Computed values

With DFT-LDA, we obtain for ordered Sc₀.₇₅In₀.₂₅N [Cmmm] (ε_biax = +2.4% in the (001) plane) a hole effective mass (harmonic mean over directions) of 0.331 m0, an energy difference ΔE with respect to the unstrained lattice of 19.07 meV per atom and a half-trace of the in-plane stress tensor (compression negative) of 10.68 GPa. Calculations on Cd1 Pb3 Se1 Te3 [Pmmm] (-3.6% [010] uniaxial strain, lateral dimensions fixed) with PET-OMat-S (machine-learned potential) (remark: without LO-TO splitting) yield an ω_max(Γ) of 119 cm-1.